Simulation summary

According to B3LYP, Mg6SnPbNF (F-43m) has a cell volume per atom of 18 Å3/atom.

At the PET-MAD-S 1.6+D3(BJ) (machine-learned potential) level, SrHfF6 (R-3m) shows a heat of formation of -4.1 eV per atom.

At the OFR2 level, Ta2Al (I4/mmm) shows a density of electronic states g(E) within roughly 0.2 eV on either side of the Fermi level of 0.944 states/eV per atom and a mean magnitude of the group velocity on the Fermi surface of 3.033 10⁵ m/s.

According to HSE, Mg2HgZn5Se8 (P3m1) (+3% axial strain in the [11-20] direction) has an average transverse strain of -0.927 %.

At the r²SCAN level, chalcostibite CuSbS2 (Pnma) (-1.6% biaxial strain in the (001) plane) shows a frequency of the lowest Γ-point optical mode (negative values denote imaginary frequencies) of 34.58 cm^-1.

According to r²SCAN, HfZr2N (Immm) (remark: without LO-TO splitting) has a top zone-centre optical mode of 555 cm^-1.

At the r²SCAN level, MgLaNS (P4/mmm) (remark: without LO-TO splitting) shows a top zone-centre optical mode of 294 cm^-1.

According to r²SCAN, CaMgSn (P4/nmm) (remark: doubtful: the gap is so narrow that the bands may be crossed or inverted) has a calculated smallest valence-to-conduction band gap at the same k-point of 0.156 eV.

At the HSE level, Sc2LaCu (P4mm) shows a calculated VBM–CBM gap of 0.0 eV.

According to r2SCAN+D3(BJ)-ATM, ordered K0.25Rb0.75F2 (Immm) (remark: doubtful: the average over energy may be far from the value at the Fermi level itself, and can even change the other way) has a density of electronic states g(E) within roughly 0.4 eV on either side of the Fermi level of 0.871 states/eV per atom.

At the r²SCAN level, ordered In0.5Ga0.5N (P-4m2) ((100) plane strained biaxially by +1%) shows a ΔE vs. the undeformed cell of 2.581 meV atom⁻¹ and an avg. in-plane stress (+ = tension) of 3.240 GPa.

At the r²SCAN level, TaVWRu (P4mm) (-1.5% axial strain in the [110] direction) shows a frequency of the lowest Γ-point optical mode (negative values denote imaginary frequencies) of 119.5 cm^-1.

At the GGA-PBEsol level, double perovskite NaLa2TaO6 ((010) plane strained biaxially by -2.4%) shows a calculated smallest valence-to-conduction band gap at the same k-point of 4.018 eV.

According to r²SCAN, LuInN2 (I4_1/amd) has a C33 of 322.8 GPa, a C44 of 132.7 GPa, a Voigt-Reuss-Hill Poisson ratio ν_VRH of 0.242, a longitudinal acoustic velocity (polycrystalline average) of 5.771 km s⁻¹, a polycrystalline transverse sound velocity of 3.367 km s⁻¹ and a Debye temperature derived from elastic moduli of 471.2 K.

At the PET-OMAD-S+D3(BJ) (machine-learned potential) level, Li2Ag2TiS4 (I-42m) shows a cell volume per atom of 19 Å3/atom.

At the GGA-PBEsol level, ZrTiSe4 (P-1) shows an ω_max(Γ) of the simulation cell of 270.6 cm^-1.